Task: estimate the vdW-DF2 result for MgBa2B6O12 (R-3) (remark: doubtful: it includes the strain energy of another functional's geometry).
Answer: formation enthalpy -3.04 eV atom⁻¹